Si-Si bond scission (Si cluster model: Si(SiH3)F2-SiH3, etchant: aqueous HO2⁻, O-O bond unbroken), 3 further explicit waters, etchant at 1 mol/L, associative path
functional: DLPNO-CCSD(T)/CBS//B3LYP-D4 plus ωB97M-V/SMD solvation
remark: this method missed its lab check; the change with temperature is unreliable; rough, as its top isn't a saddle
log10 of the per-bond transition state theory rate in s⁻¹ at 80 °C in 1 M etchant: 3.1

Si–Si bond rupture in aqueous medium with F⁻ as the etching species (silicon represented by the cluster Si(SiH3)2(OH)–SiH3), 1 further explicit water, etchant at 1 mol/L, associative path
functional: ωB97M-V/C-PCM//B3LYP-D4
remark: this method missed its lab check; the change with temperature is unreliable; B3LYP-D4 and ωB97M-V disagree, so the saddle may be misplaced; with so few waters the separated reactants lie too high, so the etchant seems too reactive
log10 of the per-bond transition state theory rate in s⁻¹ at 80 °C in 1 M etchant: 9.0